Sc2Rh3Si5 [Ibam, #72] | DFT-r2SCAN | avg. Im ε_inter for λ from 800 to 2500 nm: 30